DFT results

| formula | symmetry | functional | remark | excess enthalpy over a mechanical mixture of Pmmm PtAlO4 and Pmmm NiAlO4 [meV atom⁻¹] |
|---|---|---|---|---|
| NiPtAl2O8 | Pmmm | BEEF-vdW | doubtful: the cell and its end members may not have kept one structure | -9.325 |